r2SCAN meta-GGA run on Cu3Mn3O8 (P43212) finished: crystallographic density Dx = 5.72 g/cm^3, cohesion energy = 4.68 eV/atom
r2SCAN meta-GGA run on rhombohedral Mo2 N6 Pd2 Ta5 (R3m), (0001) face (remark: on (0001), next to Pd) finished: energy barrier for H2 dissociation from the molecularly adsorbed state (r²SCAN) = 0.16 eV, energy of the H2 dissociation transition state with the r2SCAN functional = -0.12 eV, DFT-r2SCAN energy of side-by-side H2 dissociation products = -0.76 eV
r2SCAN meta-GGA run on trigonal B1 H1 Si1 Sr1 (P3m1), elements: metals finished: ΔE for the lowest-energy site swap of two unlike atoms = 0.96 eV
r2SCAN meta-GGA run on trigonal Nb2 Re3 Ta1 (P-3m1), (01-12) face finished: surface energy γ = 3.25 J/m^2
r2SCAN meta-GGA run on monoclinic Ba3 O10 Ta3 (C2/m) finished: mean atomic volume = 14.8 Å³/atom
r2SCAN meta-GGA run on orthorhombic Gd7 O20 Ti5 (Pmc2_1) (remark: the magnetic order is undecided) finished: magnetic moment = 0.00 Bohr magnetons per atom
r2SCAN meta-GGA run on tetragonal Co1 Mn3 (P4/mmm), (111) face finished: surface energy γ = 1.94 J/m^2
r2SCAN meta-GGA run on orthorhombic Al1 Cu1 (Pnma), (010) face finished: work function Φ = 4.35 eV
r2SCAN meta-GGA run on AgGaOS (P21/c) finished: heat of formation = -1.01 eV/atom
HSE06 hybrid DFT run on phenakite-type Li2MoO4 finished: heat of formation = -2.19 eV/atom; vs lab value: formation enthalpy = -363.36 kcal/mol (298 K)
r2SCAN meta-GGA run on NiAs-type IrSn (P63/mmc) finished: heat of formation = -0.25 eV/atom
r²SCAN+rVV10 run on orthorhombic Ge1 Te2 Y3 (Immm) finished: crystallographic density Dx = 5.88 g/cm^3, energy above the convex hull of competing phases = 15 meV atom⁻¹, cohesion energy = 5.19 eV/atom, total density of states (TDOS) at EF = 0.32 per eV per atom
RPBE run on Y4SiTe3 (Cmmm), (201) surface finished: hydrogen adsorption energy calculated with the RPBE functional = 0.14 eV, nitrogen adsorption energy calculated with the RPBE functional = -0.78 eV, hydrogen adsorption energy minus nitrogen adsorption energy calculated with the RPBE functional = 0.92 eV
GGA-PBEsol run on WMn2Zn (Fm-3m) finished: magnetic moment = 0.48 Bohr magnetons per atom
r2SCAN meta-GGA run on β-NaFeO2-type MgSiN2, (110) face finished: surface energy γ = 2.15 J/m^2
r2SCAN meta-GGA run on monoclinic Ag3 Li1 O4 (P2/m) finished: bulk modulus = 88 GPa
r²SCAN+U, at the ground state's structure run on monoclinic Gd1 Li1 N4 Si2 (Pc) finished: estimated energy separation from the Ce³⁺ 5d state to the conduction band minimum = 0.36 eV
r²SCAN+rVV10 run on Ag2In2TeSe3 (C2) finished: heat of formation = -0.45 eV/atom
r2SCAN meta-GGA run on SmNiSn (Pnma), (210) surface, no spin finished: surface energy γ = 1.21 J/m^2
r2SCAN meta-GGA run on rhombohedral N24 Pd8 Zr27 (R32) finished: heat of formation = -1.67 eV/atom
HSE06 hybrid DFT run on tetragonal Ca3 O12 Si3 Y2 (I4_1/acd) finished: theoretical smallest direct gap = 4.99 eV
r2SCAN meta-GGA run on monoclinic Al1 Cu1 Ge2 N4 (Pc) finished: heat of formation = -0.44 eV/atom
r2SCAN meta-GGA run on triclinic Ge2 N8 Si1 Ti1 Zn4 (P1) finished: mean atomic volume = 11.3 Å³/atom
HSE06 hybrid DFT run on orthorhombic Ga3 S2 Te1 (Cmcm) finished: theoretical VBM–CBM gap = 2.67 eV